{"compound": "K2 Sn1 Te4 Zr1(121) slab", "space_group": "P2/c, monoclinic", "method": "r2SCAN+rVV10", "surface energy [J/m²]": 0.31}
{"compound": "LaPd3Si", "space_group": "P4/nmm", "system": "(201) surface", "method": "DFT-r2SCAN", "surface energy [J/m²]": 1.16}
{"compound": "O25 W8(111) slab", "space_group": "P-4, tetragonal", "method": "DFT-r2SCAN", "surface energy [J/m²]": 0.68}
{"compound": "Ca3 Cd1 O4(31-1) slab", "space_group": "C2/m, monoclinic", "method": "DFT-r2SCAN", "surface energy [J/m²]": 0.77}
{"compound": "Ba3Ca4H12BrCl", "space_group": "I4mm", "system": "(107) surface", "method": "DFT-r2SCAN", "surface energy [J/m²]": 0.35}
{"compound": "O28 Si8 Tc1 Y7(110) slab", "space_group": "P1, triclinic", "method": "DFT-r2SCAN", "surface energy [J/m²]": 1.10}
{"compound": "CaYGaGeO6", "space_group": "Pm", "system": "(001) surface", "method": "r2SCAN+rVV10", "surface energy [J/m²]": 1.65}
{"compound": "Mg1 Te4 Y2(111) slab", "space_group": "Pnma, orthorhombic", "method": "r2SCAN+rVV10", "surface energy [J/m²]": 0.60}
{"compound": "Al2 C1 O1(121) slab", "space_group": "Pna21, orthorhombic", "method": "DFT-r2SCAN", "surface energy [J/m²]": 1.97}
{"compound": "ZnTa2N4", "space_group": "Fd-3m", "system": "(100) surface", "method": "DFT-r2SCAN", "remark": "may be polar", "surface energy [J/m²]": 1.62}
{"compound": "O6 Pt1 Sn2(100) slab", "space_group": "P42/mnm, tetragonal", "method": "r2SCAN+rVV10", "surface energy [J/m²]": 1.91}
{"compound": "N2 Ni1 O6(3-1-21) slab", "space_group": "R-3, rhombohedral", "method": "r2SCAN+U+rVV10", "surface energy [J/m²]": 0.21}
{"compound": "Al1 In1 Rh2(103) slab", "space_group": "P4/mmm, tetragonal", "method": "DFT-r2SCAN", "surface energy [J/m²]": 1.66}
{"compound": "Au11 Ba3 Pt4(30-31) slab", "space_group": "P-62m, hexagonal", "method": "DFT-r2SCAN", "surface energy [J/m²]": 0.94}
{"compound": "Ga1 S1(11-20) slab", "space_group": "R3m, rhombohedral", "method": "DFT-r2SCAN", "surface energy [J/m²]": 0.81}
{"compound": "Gd1 La1(20-21) slab", "space_group": "P63/mmc, hexagonal", "method": "DFT-r2SCAN", "surface energy [J/m²]": 0.83}
{"compound": "W3GaSi5", "space_group": "C2", "system": "(111) surface", "method": "DFT-r2SCAN", "surface energy [J/m²]": 2.09}
{"compound": "Se1 Tl2(0001) slab", "space_group": "P63/mmc, hexagonal", "method": "r2SCAN+rVV10", "surface energy [J/m²]": 0.15}
{"compound": "As1 Ge1 La1 O6(10-11) slab", "space_group": "P312, trigonal", "method": "DFT-r2SCAN", "surface energy [J/m²]": 1.00}
{"compound": "Al1 La1 O6 Te1(10-12) slab", "space_group": "P-31c, trigonal", "method": "DFT-r2SCAN", "surface energy [J/m²]": 1.14}
{"compound": "Cu1 In2 Pt2 Sb1 Zr3(011) slab", "space_group": "Amm2, orthorhombic", "method": "DFT-r2SCAN", "surface energy [J/m²]": 1.24}
{"compound": "Ca4 In7 O16 Rh1(001) slab", "space_group": "Pm, monoclinic", "method": "DFT-r2SCAN", "surface energy [J/m²]": 1.19}
{"compound": "Hf3 N2 O3(100) slab", "space_group": "Cmc21, orthorhombic", "method": "DFT-r2SCAN", "surface energy [J/m²]": 1.32}
{"compound": "Al1 N1(001) slab", "space_group": "Cmc21, orthorhombic", "method": "DFT-r2SCAN", "remark": "may be polar", "surface energy [J/m²]": 2.55}
{"compound": "Ir3 O14 Pb4 Ti1(20-25) slab", "space_group": "R-3m, rhombohedral", "method": "DFT-r2SCAN", "surface energy [J/m²]": 1.11}
{"compound": "CoAl3O6", "space_group": "P2", "system": "(110) surface, no spin", "method": "DFT-r2SCAN", "surface energy [J/m²]": 1.93}
{"compound": "Ga1 Ge1 Ir1 Pt1 Ta2(01-12) slab", "space_group": "R3m, rhombohedral", "method": "DFT-r2SCAN", "remark": "may be polar", "surface energy [J/m²]": 2.18}
{"compound": "V1 W1(221) slab", "space_group": "Fd-3m, cubic", "method": "DFT-r2SCAN", "surface energy [J/m²]": 3.34}
{"compound": "K1 Nb1 O6 Te1(210) slab", "space_group": "P41, tetragonal", "method": "DFT-r2SCAN", "remark": "perhaps lowered by a distortion", "surface energy [J/m²]": 0.98}
{"compound": "Ti3W10C13", "space_group": "R-3m", "system": "(10-11) surface", "method": "DFT-r2SCAN", "surface energy [J/m²]": 3.70}
{"compound": "β-Li3TaO4(010) slab", "method": "DFT-r2SCAN", "surface energy [J/m²]": 0.74}
{"compound": "ScPd", "space_group": "Pm-3m", "system": "(211) surface", "method": "DFT-r2SCAN", "surface energy [J/m²]": 1.45}